Task: estimate the r²SCAN result for polar orthorhombic (Pca21) ZrO2 with La on 6.25% of the cation sites and F on 3.12% of the anion sites (stress-free, one quasi-random Zr30La2O62F2 cell, single domain, axis 1 the long one and 3 along the polarization as counted from fluorite) (remark: not checked against measurements).
Answer: piezoelectric charge coefficient (d33) -2.1 pm/V, piezoelectric charge coefficient (d31) -5.0 pm/V, piezoelectric charge coefficient (d32) -2.1 pm/V, piezoelectric charge coefficient (d15) -4.6 pm/V, piezoelectric charge coefficient (d24) 10.0 pm/V and d33,f piezo coefficient of a clamped thin film (c-axis direction) -4.21 pm/V

Q: What does DFT-LDA give for wurtzite Zn$_{0.67}$Mg$_{0.33}$O alloyed with Be at 16.7% of the cation sites (fully relaxed, single Zn$_{24}$Mg$_{16}$Be$_{8}$O$_{48}$ SQS, single domain) (remark: the same calculation in r2SCAN+rVV10 missed its lab check)?
A: The piezoelectric charge coefficient (d33) is 13.0 pm/V, the piezoelectric charge coefficient (d31) is -6.1 pm/V, the piezoelectric charge coefficient (d15) is -9.2 pm/V and the d33,f piezo coefficient of a clamped thin film (c-axis direction) is 6.64 pm/V.

Q: What does r²SCAN give for cation-codoped polar orthorhombic HfO$_{2}$ containing La (6.25% of cation sites) and Ta (6.25% of cation sites) (zero stress, single Hf$_{28}$La$_{2}$Ta$_{2}$O$_{64}$ SQS, single domain, axis 1 ∥ long axis, axis 3 ∥ P (fluorite reference)) (remark: not checked against measurements)?
A: The piezoelectric charge coefficient (d33) is -2.0 pm/V, the piezoelectric charge coefficient (d31) is -5.2 pm/V, the piezoelectric charge coefficient (d32) is -1.3 pm/V, the piezoelectric charge coefficient (d15) is -3.9 pm/V, the piezoelectric charge coefficient (d24) is 7.2 pm/V and the d33,f piezo coefficient of a clamped thin film (c-axis direction) is -3.88 pm/V.

Q: What does r²SCAN give for (Sr, Hf)-codoped w-AlN with Sr on 8.33% and Hf on 8.33% of cation sites (fully relaxed, single Al$_{40}$Sr$_{4}$Hf$_{4}$N$_{48}$ SQS, single domain) (remark: the same calculation in r2SCAN+rVV10 missed its lab check)?
A: The piezoelectric charge coefficient (d33) is 7.0 pm/V, the piezoelectric charge coefficient (d31) is -3.0 pm/V, the piezoelectric charge coefficient (d15) is -3.8 pm/V and the d33,f piezo coefficient of a clamped thin film (c-axis direction) is 4.83 pm/V.